Calculated properties

Formula; Case; Method; Remark; ²⁵Mg nuclear quadrupole coupling constant [MHz]; Asymmetry parameter of the electric-field-gradient (EFG) tensor; Spin density integrated over the atom's Voronoi cell [electrons]; PAW-sphere s spin population of the atom [electrons]; PAW-sphere p spin population of the atom [electrons]; d-projected spin magnetization within the atom's PAW sphere [electrons]
MgO; Ga-Na pair (Ga_Mg–Na_Mg), charge -1, spin 1/2, about C2v symmetry, nucleus: Mg with 6 O at 2.05 to 2.11 Å, 4.24 Å from the atom with the most spin, mean of 2 alike; HSE06 hybrid DFT; this charge is never the stable one; -2.28; 0.01; 0.009; 0.003; 0.002; 0.001